{"formula": "detachment of acac from SiH₃ in SiH₃OC(CH₃)(CHC(CH₃)(O))* on Rh(111), with both fragments remaining adsorbed", "case": "acac: acetylacetonate", "xc": "RPBE//rev-vdW-DF2", "remark": "the barrier may be far too high, as the path may not begin at the reactant's lowest pose; it probably has a faster way to split; no saddle was found on the path; a reactant or product has no intact minimum; further bonds break past the saddle; the top lies below the separated reactants or products", "peak energy of the proposed reaction pathway with respect to the gaseous reactant [eV]": 0.18}
{"formula": "decomposition of surface-bound MoOCl₄ to surface-bound MoOCl₃ and chlorine adatom on Mo(111)", "xc": "r2SCAN+rVV10//rev-vdW-DF2", "remark": "the same calculation in rev-vdW-DF2 missed its lab check; it probably has a faster way to split; no saddle, as the path falls straight to the products; a reactant or product has no intact minimum; further bonds break past the saddle", "peak energy of the proposed reaction pathway with respect to the gaseous reactant [eV]": -7.39}
{"formula": "reaction O2* → 2 O* on Al-terminated RuAl(100) precovered with 16.7 O per nm²", "case": "surface cell area 1.07 nm²", "xc": "r2SCAN+rVV10//rev-vdW-DF2", "remark": "the same calculation in rev-vdW-DF2 missed its lab check on clean surfaces' barriers; the layer has a lower arrangement that the search missed; the barrier may be too high, as the path starts above the reactants' lowest state; the surface itself rearranges; counts from the reactant's rearranged layer; the top may be too high, as its layer is in a higher form than the reactant's; any barrier to entering the layer is left out; no saddle was found on the path", "peak energy of the proposed reaction pathway with respect to the gaseous reactant [eV]": -2.59}
{"formula": "the reaction SiH3F* → SiH2F* + H* on Ru(0001)", "xc": "rev-vdW-DF2", "remark": "this method missed its lab check; it probably has a faster way to split; no saddle, as the path falls straight to the products; a reactant or product has no intact minimum; further bonds break past the saddle", "peak energy of the proposed reaction pathway with respect to the gaseous reactant [eV]": -3.06}
{"formula": "the reaction AlHF2* → AlF2* + H* on Ir(111)", "xc": "rev-vdW-DF2", "remark": "this method missed its lab check; no saddle was found on the path", "peak energy of the proposed reaction pathway with respect to the gaseous reactant [eV]": -2.39}
{"formula": "reaction Al(CH3CH(CH2)CH3)3* → Al(CH3CH(CH2)CH3)2* + CH3CH(CH2)CH3* on Al-terminated θ-CuAl2(001) precovered with 15.9 Al per nm²", "case": "surface cell area 1.83 nm²", "xc": "r2SCAN+rVV10//rev-vdW-DF2", "remark": "the same calculation in rev-vdW-DF2 missed its lab check on clean surfaces' barriers; the surface itself rearranges; no saddle was found on the path", "peak energy of the proposed reaction pathway with respect to the gaseous reactant [eV]": -1.39}
{"formula": "Al(CH₃)₂F(ads) → Al(CH₃)F(ads) + CH₃(ads) on W(110)", "xc": "optB88-vdW//rev-vdW-DF2", "remark": "the same calculation in rev-vdW-DF2 missed its lab check; no saddle, as the path falls straight to the products; the top lies below the separated reactants or products", "peak energy of the proposed reaction pathway with respect to the gaseous reactant [eV]": -1.91}